Calculated properties

HISS run on Ga dangling bond (backed by three N) with added Cl near the interface of SiO2 on the polar faces of GaN, 0.7 Å into the GaN from interface 1, the Ga face, (0001), of GaN against SiO2 (remark: one site in one model; a metastable level in HSE06; a lower structure may be missing; the passivant also bonds to other atoms; the passivant doesn't stay bonded at the defect; the defect moves or rebonds away from this site; the same calculation in HSE06 missed its lab check) finished: Fermi level position above the GaN VBM where the stable charge state changes between +2 and +1 = 0.71 eV
hybrid DFT (HSE06) run on a Ga vacancy near the interface of Al2O3 on GaN(0001), 4.2 Å into the GaN from interface 2, the N face, (000-1), of GaN against Al2O3, at a site bonded to 4 N (remark: one site in one model; the defect moves or rebonds away from this site; includes a wider rearrangement of the stack; not converged with the cell's size; an unsure charge correction; this method missed its lab check) finished: Fermi level position above the GaN VBM where the stable charge state changes between +4 and +3 = 0.25 eV, CTL (+4/+3) depth below the GaN CBM = 2.96 eV, thermodynamic charge-state transition energy (+4/+3) measured from the valence band top of amorphous Al2O3 = 1.73 eV, separation between the amorphous Al2O3 conduction-band edge and the +4/+3 trap level, EC − Et = 3.71 eV